r²SCAN+rVV10 predicts that monoclinic Sn4TeSe3 [Pm, no. 6] has a solar absorptivity of the opaque material of 40 %, a luminous transmittance of a 10 nm thick film of 10 %, a width of the hyperbolic frequency range of 0.00 eV and an absorptive part ε2 of the interband dielectric function averaged from 800 to 2500 nm of 21.
r2SCAN predicts that AcPd4H6 [P1] has a mean atomic volume of 11 A^3/atom.